1. MgO (magnesium oxide) in Fm3̄m, no. 225, substitutional Na on the Mg site neighboring substitutional Li on the Mg site, net charge -1, electron spin 1/2, roughly Cs local symmetry: HSE06 (remark: HSE06, which gave the structure, may spread the hole too far) net spin on all the Li atoms 0.00 electrons, net spin on all the Mg atoms -0.02 electrons, net spin on all the Na atoms 0.00 electrons, net spin on all the O atoms 1.02 electrons